First-principles data

oxygen vacancy (V_O) close to the interface between amorphous SiO2 and amorphous InGaZnO4, 3.0 Å into the amorphous SiO2 from interface 2, at a site bonded to 2 Si / DFT (r2SCAN) (remark: one site in one model; shallow levels aren't counted) / charge state stable throughout the band gap of amorphous InGaZnO4: 2 e
Ga replacing Al near the interface of an amorphous Al2O3 layer on amorphous InGaZnO4, 0.5 Å into the amorphous Al2O3 from interface 1, at a site bonded to 4 O / DFT (r2SCAN) (remark: one site in one model; shallow levels aren't counted) / charge state stable throughout the band gap of amorphous InGaZnO4: 0.00 e
oxygen vacancy (V_O) close to the interface between amorphous HfO2 and amorphous InGaZnO4, 5.6 Å into the amorphous HfO2 from interface 2, at a site bonded to 3 Hf / TASK (remark: one site in one model; shallow levels aren't counted; the defect moves or rebonds away from this site; a lower structure may be missing) / charge state stable throughout the band gap of amorphous InGaZnO4: 2 e